DFT results

Calculations on SmTiO₃ (space group Pnma) with DFT (r2SCAN) (remark: 4f moments left out; the magnetic order is undecided) yield a largest atomic magnetic moment of 0.65 Bohr magnetons, a μ_0M_s of 0.20 T and a FM stabilisation energy against the most favourable competing order of 8 meV per magnetic atom.
With DFT-PBE, we obtain for Zr₂Fe₃Pt (space group R3̄m) a largest atomic magnetic moment of 1.89 Bohr magnetons, a μ_0M_s of 0.00 T, a magnitude of the spin polarization at the Fermi level of 0.0 % and a FM stabilisation energy against the most favourable competing order of -34 meV per magnetic atom.